{"compound": "InS", "space_group": "Pnnm", "system": "(010) surface, 5.3 Å film", "method": "PBE+D3", "remark": "doubtful: it includes the strain energy of another functional's geometry", "surface energy γ [J/m²]": 0.8}
{"compound": "monoclinic Ga2AlP3", "space_group": "Cm", "method": "DFT (PBE)", "cell parameter a [angstrom]": 6.743, "lattice constant b [angstrom]": 11.68, "lattice constant c [angstrom]": 3.895}
{"compound": "tetragonal NaMnSb", "space_group": "P4/nmm", "method": "DFT (PBEsol)", "remark": "not the ground state", "magnetic moment [Bohr magnetons per atom]": 1.2}
{"compound": "rhombohedral PdNi (10-10)", "space_group": "R-3m", "system": "thickness t = 4.6 Å", "method": "MEAM (force field)", "surface energy γ [J/m²]": 1.5}
{"compound": "trigonal Mg4H2O5", "space_group": "P-3m1", "method": "DFT-LDA", "remark": "doubtful: it includes the strain energy of another functional's geometry", "E_form [eV atom⁻¹]": -2.6}
{"compound": "monoclinic ZrTa4C5 (100)", "space_group": "C2/m", "system": "thickness t = 13.7 Å", "method": "DFT (PBEsol)", "surface energy γ [J/m²]": 3.9}
{"compound": "zinc-blende InP", "space_group": "F-43m", "system": "As substituting for P, 1 in 16", "method": "PET-OMat-S+D3(BJ) (machine-learned potential)", "substitution energy E_sub [eV]": 0.1}
{"compound": "trigonal VSeTe", "space_group": "P-3m1", "method": "PBE+D2", "total DOS at the Fermi energy [states/eV per atom]": 0.180, "spin polarization around the Fermi energy [%]": -53.42, "largest local spin magnetic moment μ_spin [μB]": 0.805}